DFT results

Within r²SCAN, AlB2CrMo (Cmcm) is found to have a volume of 10.4 Å³ per atom.

Within r2SCAN+U+rVV10, NbO4V (I4_1md) is found to have an energy of formation of -2.82 eV per atom.

MoO(SO4) (P4/n) (double counting: following, kelvin: 600) was studied in r2SCAN+DMFT at 600 K, where its magnetic ions' share of the states at the poorer edge of the gap by DMFT, taken as 0 if there is no gap or a wide band sets it equals 33 %.

O2PoY2 (I4/mmm) (temperature: 300) was studied in Boltzmann equation in PET-MAD, on a structure that the potential relaxed and DFT didn't, where its share of the lattice thermal conductivity that is tunnelling between modes at 300 K by the Boltzmann equation in a learned potential equals 1.20 %, its share of the heat-carrying phonons' scattering that is by four-phonon collisions at 300 K by the Boltzmann equation in a learned potential equals 9.2 %, its free path beyond which half of the heat is carried at 300 K by the Boltzmann equation in a learned potential equals 21.7 nm, its lattice thermal conductivity along a at 300 K by the Boltzmann equation in a learned potential equals 13.91 W/(m K), its lattice thermal conductivity along b at 300 K by the Boltzmann equation in a learned potential equals 13.91 W/(m K) and its lattice thermal conductivity along c at 300 K by the Boltzmann equation in a learned potential equals 4.88 W/(m K).

Within HSE06, AgIn2NaSe4 (R-3m) is found to have a theoretical band gap of 0.79 eV.

Within Boltzmann equation in the hybrid HSE06, Cs4Cu2BiP (Amm2) (temperature: 300) is found to have a mean width of the phonons, as a share of their frequency, at 300 K by the Boltzmann equation in HSE06 of 6.40 %.

Co4CuNb3Si5Ti2 (I-4m2) was studied in r²SCAN, where its shear modulus equals 109 GPa and its Young's modulus equals 275 GPa.

The (001) surface of monoclinic FePO4 (P21/c) was studied in r2SCAN+U, where its surface energy equals 0.63 J/m².